First-principles data

At the PBEsol on HSE06 geometries level, a Si dangling bond (backed by three N) (charge 0; spin moment 1 μB; 5.1 Å into the amorphous Si3N4 from the interface at the N face (000-1) of Al0.25Ga0.75N; nearest its centre are Si at 0.0 Å, N at 1.7 Å and N at 1.7 Å) in a stack of Si3N4 on the polar faces of Al0.25Ga0.75N (remark: atoms' shifts narrowly missed their lab check; one small model of the interface) shows an initial-state Si 2p binding-energy shift caused by the defect (one atom 3.0 Å from the defect's centre) of 0.03 eV, an initial-state N 1s binding-energy shift caused by the defect (mean over 2 atoms 3.0 Å from the defect's centre) of 0.02 eV, an initial-state Si 2p binding-energy shift caused by the defect (mean over 2 atoms 3.1 Å from the defect's centre) of -0.01 eV, an initial-state N 1s binding-energy shift caused by the defect (one atom 3.4 Å from the defect's centre) of 0.03 eV, an initial-state N 1s binding-energy shift caused by the defect (one atom 3.5 Å from the defect's centre) of -0.01 eV and an initial-state Si 2p binding-energy shift caused by the defect (one atom 3.6 Å from the defect's centre) of -0.01 eV.

At the HSE06-D3(BJ)//r2SCAN+rVV10 level, the ligand transfer F* + Si(CH3)3(NMe2) → NMe2* + SiF(CH3)3, which hands NMe2 to a top Hf atom (originally bonded to 6 F) on HfF4(100) (1.52 nm² cell) (remark: r2SCAN+rVV10 missed its lab check on barriers; a lower path may exist) shows an activation barrier (from the adsorbed state) of 1.40 eV, a transition-state energy (relative to the separated reactants) of -0.24 eV, a reverse barrier (from the adsorbed products) of 0.87 eV and an overall barrier (largest rise from any state to a later one, desorption included) of 1.40 eV.

According to GGA-PBEsol, (Ca, Hf) co-substituted perovskite SrTiO3 (6 Ca on Sr sites and 6 Hf on Ti sites per 8 formula units) (one quasirandom arrangement, vanishing stress tensor, sp. gr. P1, pseudocubic directions labeled so that a ≤ b ≤ c) (remark: not checked against measurements; the perovskite cell's tilts and polarity may come from its cation order) has a mean bond angle at the anions that join octahedra of 149.9 degrees and a largest deviation of a cell angle from 90° of 1.3 degrees.

At the HSE level, the Ga-Na pair (Ga(Mg)–Na(Mg)) in cubic MgO (magnesium oxide) [Fm-3m] (charge -1, spin 1/2, about C2v symmetry, nucleus: Mg with 6 O at 2.07 to 2.14 Å, 4.15 Å from the atom with the most spin, mean of 2 alike) (remark: this charge is never the stable one) shows a quadrupole coupling eQVzz/h of ²⁵Mg of -1.63 MHz, a field-gradient asymmetry η of 0.01, a net spin on the atom (in its Voronoi cell) of 0.009 electrons, a net s spin on the atom (in its PAW sphere) of 0.003 electrons, a net p spin on the atom (in its PAW sphere) of 0.002 electrons and a net d spin on the atom (in its PAW sphere) of 0.001 electrons.

According to r2SCAN+rVV10, wurtzite AlN with 33.3% Y on the cation sublattice (ε = 0% (biaxial), (0001) film, Al32Y16N48 SQS supercell, collective wurtzite-to-wurtzite inversion via the layered-hexagonal geometry) has a spontaneous polarization (half the charge switched along c) of 105.7 μC/cm², a mean travel of the anions relative to the cations of 1.105 Å and an effective charge of an anion over its travel of -2.99 e.

According to r²SCAN, an O atom (of a hydroxyl; neighbours In at 2.16 Å (which has 5 O), In at 2.21 Å (6 O); H at 0.971 Å; 0.97 Å from the defect) at interstitial H (charge -1; as a hydroxyl; nearest metals In at 2.8 Å, In at 2.9 Å, Ga at 2.9 Å, In at 3.0 Å and In at 3.1 Å) in amorphous InGaO_x (In/Ga = 2/1) (remark: such values missed their lab check; a learned potential made the glass; metals trap two of the electrons, and in HSE06 such forms are almost never as stable as charge +1; includes a lasting rearrangement of the glass; the sign means little, as η is near 1) has a quadrupole coupling C_Q of ¹⁷O of -6.09 MHz and a field-gradient asymmetry η of 0.88.

At the r²SCAN level, the C-Sr pair (C(O)–Sr(Hf)) in m-hafnium oxide (charge state -2, at the O site coordinated by 3 Hf at 2.04–2.14 Å) (remark: such values missed their lab check) shows an initial-state O 1s binding-energy shift from the perfect crystal (one atom 2.5 Å from the defect's centre) of -0.74 eV, an initial-state O 1s binding-energy shift from the perfect crystal (one atom 2.7 Å from the defect's centre) of -1.08 eV, an initial-state O 1s binding-energy shift from the perfect crystal (one atom 2.8 Å from the defect's centre, the lower in value of 2 sorts there) of -0.05 eV, an initial-state O 1s binding-energy shift from the perfect crystal (one atom 2.8 Å from the defect's centre, the higher in value of 2 sorts there) of 0.98 eV, an initial-state O 1s binding-energy shift from the perfect crystal (one atom 3.0 Å from the defect's centre, the lower in value of 2 sorts there) of -0.73 eV and an initial-state O 1s binding-energy shift from the perfect crystal (one atom 3.0 Å from the defect's centre, the higher in value of 2 sorts there) of -0.03 eV.

According to HSE06 ΔSCF, a Si atom (bonded to 4 Si at 2.36 to 2.51 Å; 4.2 Å from the defect's centre; 8.1 Å into the Si from the other interface) at interstitial H (charge -1; 8.1 Å into the Si from the interface) in a stack of Si3N4/Si(001) stack (remark: atoms' shifts narrowly missed their lab check; one small model of the interface; the frozen core made Si's shifts 12% too large in test molecules) has a core-level Si 2p binding-energy shift (relative to the mean line inside the Si without the defect) of -0.75 eV.